According to PBE, SnGeSi2O8 [P2/m, monoclinic] (+1% uniaxial strain parallel to [010]) has a static dielectric constant of 13.